First-principles data

Compound & System & Functional & Remark & O 1s core-level binding energy (CLBE, from the surface's pre-adsorption vacuum level, aligned to one measured peak) [eV] & Oxygen 1s core-electron binding energy shift (ΔCEBE) from the same level in the substrate [eV] \\
\hline
α-cristobalite SiO2(101) surface with 4.9 single silanol groups per nm² & surface O atom (bonded to H and Si, and to Mo of the adsorbate; donating an H bond to O; 0.1 Å below the adsorbate-free surface's top heavy atom) beside the adsorbed product of the step O-MoCl4* + MeOH → O-MoCl3(OMe)* + HCl (earlier: MoCl5 binds at O-H and loses Cl as HCl), coverage 0.61 per nm² & PBEsol ΔSCF on r2SCAN+rVV10 geometries & its lab check passed, but had no case like this; the product may have lower forms & 538.92 & 0.98 \\